Compound; Space group; Case; Theory; Result
ordered Sn₀.₂₅Si₀.₇₅; P4̄m2, no. 115; Ga on the Sn site, 1 in 8; GGA-PBEsol; "lattice constant a 4.003 Å; unit-cell parameter c 5.727 Å; mean dopant–neighbour distance over the 4 closest atoms 2.414 Å; relative variation of the volume per atom -1.312 %"
scandium monosulphide (ScS); Immm, no. 71; Zr on the Sc site, under -0.75% of biaxial strain in the (110) plane, 12.5% Zr; GGA-PBEsol; "lattice constant a 3.616 Å; lattice constant b 3.667 Å; unit-cell parameter c 5.114 Å; mean dopant–neighbour distance over the 6 closest atoms 2.589 Å; relative variation of the volume per atom 0.019 %"
Pt5CdAs; P4/mmm; Pb substituting for As, 1 in 4; GGA-PBE; "lattice constant a 4.024 Å; unit-cell parameter c 7.465 Å; mean dopant–neighbour distance over the 8 closest atoms 2.705 Å; relative variation of the volume per atom 2.791 %"
Ge₂SbGaTe₄Se; P3m1, no. 156; Bi on the Sb site, 1 in 4; rVV10; "lattice constant a 4.227 Å; unit-cell parameter c 16.91 Å; mean dopant–neighbour distance over the 6 closest atoms 3.168 Å; relative variation of the volume per atom 0.682 %"